Calculations on CN$_2$OTe$_2$ (P2$_1$2$_1$2$_1$, no. 19) with SOGGA yield an average electron effective mass of 0.86 m_e.